Calculated properties

monoclinic CdHfNbC (P2/m); DFT (PBEsol); θ_D^el 347.9 K
orthorhombic Bi2SbS4 (Imma); DFT (PBEsol); θ_D^el 176.5 K
Ga2Al4As5P (P3m1); r2SCAN meta-GGA; θ_D^el 396.4 K
orthorhombic Ba4AsBr5 (Immm); SOGGA; θ_D^el 156.6 K
rhombohedral Mg3Sc2O6 (R3m); r2SCAN meta-GGA; θ_D^el 632.0 K
Mg2Hg3S4Se (I-4m2); DFT (PBEsol); θ_D^el 192.9 K
monoclinic Li3MgRu4Zn4 (Cm); DFT (PBEsol); θ_D^el 321.7 K
tetragonal Cs2MgSnTe4 (I-42m); DFT (PBEsol); θ_D^el 131.3 K